{"compound": "amorphous InGaZnO4 with 6.9 OH per nm²", "system": "surface Zn atom (bonded to 4 O, and to O of the adsorbate; 2.5 Å below the adsorbate-free surface's top heavy atom) beside reacted CO2 (turned into CHO3 (with OH from the slab, on In and Zn)), coverage 0.86 per nm²", "method": "HSE06 ΔSCF on r2SCAN+rVV10 geometries", "remark": "its lab check passed, but had no case like this; one small patch, and a learned potential made the glass; the surface is metastable, as it has a lower form; its calibration, in a metal, may not carry over; other products may be lower", "binding energy Eb of the zinc 2p3/2 level with respect to the vacuum level of the surface without adsorbates (calibrated to one measured line) [eV]": 1026.14}
{"compound": "amorphous SiO2 with 4.1 OH per nm²", "system": "reaction O-H* + HfCp2Cl2 → O-Hf(C5H5)2Cl* + HCl (HfCp2Cl2 = dichlorobis(cyclopentadienyl)hafnium) at a full inhibitor layer of acetic acid (bound by AcOH + OH* → C2H3O2* + H2O; 3.4 per nm²), less one molecule per cell,, 1.45 nm² cell, gas at 10 Pa", "method": "transition-state theory on r2SCAN+rVV10", "remark": "not checked against measurements; an unconfirmed saddle; one patch of a glass that a learned potential made; the slab has a lower form; with estimated vibrations", "Arrhenius activation energy at 250 °C, relative to the adsorbed state [eV]": 0.91, "log10 of the forward prefactor in s⁻¹ at 250 °C, with the adsorbed state as the initial state": 11.4, "log10 of the forward rate constant from the adsorbed state (s⁻¹) at 250 °C": 2.6, "log10 of the back-reaction rate constant in s⁻¹ at 250 °C": 12.5, "log10 of the probability of reaction per gas-surface collision at 250 °C": -7.0}